Simulation summary

| formula | symmetry | case | method | remark | result |
|---|---|---|---|---|---|
| ZrCrB | P4/nmm | (001) face, 6.7 Å thick layer | DFT (PBEsol) | - | average DOS within approximately ±0.2 eV of the Fermi level 0.888 states/eV per atom |
| Pd2Al | Pnma | (001) face, 3.9 Å thick layer | r2SCAN+rVV10 | doubtful | average DOS within approximately ±0.2 eV of the Fermi level 0.437 states/eV per atom |
| Mn2Fe2Co | R3m | - | r2SCAN meta-GGA | - | average DOS within approximately ±0.2 eV of the Fermi level 1.501 states/eV per atom; Hill-averaged shear modulus GH 157.3 GPa; VRH-averaged elastic modulus E 403.4 GPa; C11 562.5 GPa; C12 217.3 GPa; C13 146.9 GPa |
| AuInSn | F-43m | (110) face, 11.7 Å thick layer | DFT (PBEsol) | - | average DOS within approximately ±0.2 eV of the Fermi level 0.445 states/eV per atom |
| Ni5GeAs2 | Immm | (001) face, 5.6 Å thick layer | HSE06 hybrid DFT | - | average DOS within approximately ±0.2 eV of the Fermi level 0.603 states/eV per atom |
| YPd2Sn | Fm-3m | - | r2SCAN meta-GGA | - | average DOS within approximately ±0.2 eV of the Fermi level 0.473 states/eV per atom; average band velocity magnitude at EF 5.409 10⁵ m/s |
| TiTaMo2 | P4mm | - | DFT (PBEsol) | - | average DOS within approximately ±0.2 eV of the Fermi level 1.035 states/eV per atom; average band velocity magnitude at EF 4.491 10⁵ m/s; Hill-averaged shear modulus GH 79.68 GPa; VRH-averaged elastic modulus E 211.7 GPa; C11 348.0 GPa; C12 154.6 GPa |
| Sc6RuCo | I4/mmm | (100) face, 6.7 Å thick layer | HSE06 hybrid DFT | - | average DOS within approximately ±0.2 eV of the Fermi level 0.554 states/eV per atom; spin polarization near the Fermi level 40.92 %; maximum local spin moment 1.659 μ_B |
| CaYSeS | R3m | (11-20) face, 5.9 Å thick layer | DFT-LDA | - | average DOS within approximately ±0.2 eV of the Fermi level 0.576 states/eV per atom |
| Y6SiTe3S2 | C2/m | (010) surface, 12.2 Å film | r2SCAN+SOC | - | average DOS within approximately ±0.2 eV of the Fermi level 0.501 states/eV per atom |
| Mg2Si | P-62m | (10-10) surface, 6.1 Å film | DFT (PBEsol) | doubtful | average DOS within approximately ±0.2 eV of the Fermi level 0.614 states/eV per atom |
| V3Mo2Ru | P4/mmm | (110) face, 6.4 Å thick layer | HSE06 hybrid DFT | - | average DOS within approximately ±0.2 eV of the Fermi level 0.681 states/eV per atom |
| Pd7SnGe2 | I4/mmm | - | rev-vdW-DF2 | - | average DOS within approximately ±0.2 eV of the Fermi level 0.364 states/eV per atom |
| CaLaPt4In2 | P-6m2 | - | HSE06 hybrid DFT | - | average DOS within approximately ±0.2 eV of the Fermi level 0.359 states/eV per atom |
| Ca2Mn2P2N | C2/m | (010) surface, 3.7 Å film | r2SCAN meta-GGA | - | average DOS within approximately ±0.2 eV of the Fermi level 0.375 states/eV per atom |
| Mg6Si2N | Fm-3m | (111) face, 4.9 Å thick layer | HSE06 hybrid DFT | doubtful | average DOS within approximately ±0.2 eV of the Fermi level 0.321 states/eV per atom |